Computed values

At the DFT-LDA level, tetragonal La$_3$Ti$_2$AlO$_9$ (space group P4/mmm, No. 123) (at 16 GPa) shows a cell volume per atom of 11 Å³/atom. According to GGA-PBE, hexagonal W$_2$MoN$_3$ (space group P$\bar{6}$m2, No. 187) (-1% biaxial strain in the (0001) plane) has a density of states N(E) averaged over approximately E$_F$ ± 0.2 eV of 0.516 states/eV per atom, an elastic strain energy of 4.411 meV per atom and a mean in-plane normal stress in the tension-positive convention of -6.957 GPa. According to r2SCAN meta-GGA, monoclinic PtPd$_3$Ge$_2$Si$_2$ (space group Pm, No. 6) (+4.5% shear strain between [010] and [001]) has a density of states N(E) averaged over approximately E$_F$ ± 0.2 eV of 0.244 states/eV per atom, an elastic strain energy of 7.530 meV per atom and a τ$_{shear}$ of 3.370 GPa. According to GGA-PBE, VSiC2 (space group P3m1) (on the lattice of TaSiC2) has a nearest-neighbor distance averaged over all atoms of 1.981 Å and a mean V-site bond distance (CN = 4) of 2.042 Å. At the GGA-PBEsol level, monoclinic Pb$_3$Ti$_2$SnO$_9$ (space group Pm, No. 6) (-1% biaxial strain in the (001) plane) (remark: doubtful) shows a hole effective mass m$_h$* harmonically averaged over directions of 0.549 m₀. At the PBE+U level, orthorhombic Eu$_2$IrZn$_2$Al$_9$ (space group Cmcm, No. 63) shows a net spin moment of 0.0 μ_B/atom. According to GGA-PBE, hexagonal MnRu$_3$ (space group P6$_3$/mmc, No. 194) has a density of states N(E) averaged over approximately E$_F$ ± 0.2 eV of 0.932 states/eV per atom. At the PET-OMat-S (machine-learned potential) level, rock-salt SiC (+2% biaxial strain in the (001) plane) shows a frequency of the lowest Γ-point optical mode (negative values denote imaginary frequencies) of 285.8 cm-1. At the r2SCAN meta-GGA level, Ba2MnFeF8 (space group P21/m) shows a net spin moment of 0.1 μ_B/atom. According to vdW-DF, orthorhombic MnFe$_2$Co$_4$Ni$_5$ (space group Pmmm, No. 47) (+1.2% uniaxial strain along [001]) has a density of states N(E) averaged over approximately E$_F$ ± 0.4 eV of 1.006 states/eV per atom, a spin polarization near E$_F$ of -20.50 % and a maximum site-projected spin moment of 2.746 μ_B. According to DFT-LDA, monoclinic PdPTe (space group Cm, No. 8) has an E$_{form}$ of -0.2 eV atom⁻¹. At the GW (G0W0@PBE) level, monoclinic ZrGeSi$_2$O$_8$ (space group C2/m, No. 12) (+2.4% biaxial strain in the (001) plane) shows a calculated band gap of 4.8 eV.